formula, symmetry, system, theory, result
AuAgSb, F-43m, "(110) surface, 9.1 Å film", r2SCAN, nearest-neighbor distance averaged over all atoms 2.724 Å; distance between the top and bottom atomic planes of the slab 7.501 Å; separation of the closest pair of atoms 2.669 Å
Nb2CuCS2, P3m1, "(11-20) surface, 10.0 Å film", PBEsol, nearest-neighbor distance averaged over all atoms 2.184 Å; distance between the top and bottom atomic planes of the slab 9.119 Å; separation of the closest pair of atoms 2.064 Å
YGeS, P4/nmm, "(101) surface, 6.9 Å film", r2SCAN, nearest-neighbor distance averaged over all atoms 2.587 Å; distance between the top and bottom atomic planes of the slab 5.902 Å; separation of the closest pair of atoms 2.390 Å
orthorhombic ScTi3(001), Cmcm, 9.3 Å film, r2SCAN, nearest-neighbor distance averaged over all atoms 2.762 Å; distance between the top and bottom atomic planes of the slab 7.716 Å; separation of the closest pair of atoms 2.701 Å
trigonal chromium selenide bromide, P3m1, "free-standing 2D crystal, 2 layers", rVV10, nearest-neighbor distance averaged over all atoms 2.555 Å; thickness between the outermost atoms 9.138 Å; average interlayer spacing 6.160 Å
tetragonal Ag2AlBSe4(100), I-4, 8.6 Å film, PBEsol, nearest-neighbor distance averaged over all atoms 2.248 Å; distance between the top and bottom atomic planes of the slab 8.117 Å; separation of the closest pair of atoms 2.004 Å
orthorhombic Ti3Co(100), Imm2, 5.7 Å film, PBEsol, nearest-neighbor distance averaged over all atoms 2.316 Å; distance between the top and bottom atomic planes of the slab 4.342 Å; separation of the closest pair of atoms 2.248 Å
monoclinic Pt4AuSn(001), P2_1/m, 13.8 Å film, r2SCAN, nearest-neighbor distance averaged over all atoms 2.777 Å; distance between the top and bottom atomic planes of the slab 11.95 Å; separation of the closest pair of atoms 2.741 Å
tetragonal Cs3ReO4(100), I-42m, 10.1 Å film, r2SCAN, nearest-neighbor distance averaged over all atoms 2.255 Å; distance between the top and bottom atomic planes of the slab 8.895 Å; separation of the closest pair of atoms 1.802 Å
hexagonal Sr2LaAg6(10-10), P6/mmm, 14.2 Å film, r2SCAN, nearest-neighbor distance averaged over all atoms 2.928 Å; distance between the top and bottom atomic planes of the slab 11.88 Å; separation of the closest pair of atoms 2.717 Å
orthorhombic SrSn2Se3(110), Pmc2_1, 11.3 Å film, HSE06, nearest-neighbor distance averaged over all atoms 2.781 Å; distance between the top and bottom atomic planes of the slab 11.49 Å; separation of the closest pair of atoms 2.633 Å
trigonal Ag4CuIn(11-20), P3m1, 7.3 Å film, r2SCAN, nearest-neighbor distance averaged over all atoms 2.698 Å; distance between the top and bottom atomic planes of the slab 6.638 Å; separation of the closest pair of atoms 2.440 Å